DFT results

Ni2MnIn (space group I4/mmm) by r²SCAN -> magnetic moment 1.23 μB/atom [measured: Ni2MnIn (Fm-3m): saturation moment per atom 1.1 μB]
Mn2Ge3O8 (space group C2/m) by r²SCAN+U -> elastic constant (C11) 260 GPa, elastic constant (C12) 75.5 GPa, elastic constant (C13) 122 GPa, elastic constant (C22) 328 GPa, elastic constant (C23) 131 GPa, elastic constant (C33) 279 GPa
NiNbO4 (space group P2/c) by r²SCAN+U -> formation energy -2.09 eV/atom
Ca2Pd3ZnAl4 (space group P-4m2) by r²SCAN -> plasma frequency 5.35 eV, rms Fermi velocity 6.57 ×10⁵ m/s, resistivity times mean free path 11.9 ×10⁻¹⁶ Ω m², lowest plasma frequency 4.36 eV, highest plasma frequency 5.78 eV, resistivity times mean free path along best axis 9.96 ×10⁻¹⁶ Ω m²